Calculated properties

Q: What does ωB97X-D3(BJ) give for the product complex of the gas-phase protolysis Mo((CH3)3CN)2(N(CH3)2)2 + N2H4 → Mo((CH3)3CN)2(N(CH3)2)(NH2NH) + HN(CH3)2 (singlet state)?
A: The Mo-N distance (bond that the reaction breaks) is 2.37 Å, the Mo-N Mayer bond order (bond that the reaction breaks) is 0.38, the H-N distance (bond that the reaction breaks) is 2.41 Å, the H-N Mayer bond order (bond that the reaction breaks) is 0.00, the Mo-N distance (bond that the reaction forms) is 2.05 Å and the Mo-N Mayer bond order (bond that the reaction forms) is 0.92.